First-principles data

barium bismuth vanadium nitride Ba₂BiVN₄ (space group P4mm) / DFT-PBEsol / density of states within about 0.2 eV of the Fermi energy 0.154 states/eV per atom
lead tin magnesium sulfide Pb₂Sn₂MgS₅ (space group R3m), under an applied pressure of 6 GPa / DFT (r2SCAN) / density of states within about 0.2 eV of the Fermi energy 0.029 states/eV per atom